rutile TiO2 [P42/mnm], F on O's site next to F on O's site, charge +1, spin 1/2, about C1 symmetry, nucleus: Ti with 6 O at 1.86 to 2.03 Å, 2.87 Å from the atom with the most spin / r²SCAN on HSE06 geometries (remark: hardly checked against measurements for such a metal; this charge is never the stable one; much of the isotropic part may be the PAW potential's error; the orbital term is left out, and may be large; in a test radical the isotropic part was over 25% off the all-electron value) / ⁴⁷Ti isotropic hyperfine coupling constant: 1.40 MHz